formula; space group; method; DOS near E_F (about ±0.4 eV) [states/eV per atom]
WTiC2; R-3m; WC; 0.344
PtCuAl3; P3m1; GGA-PBE; 0.214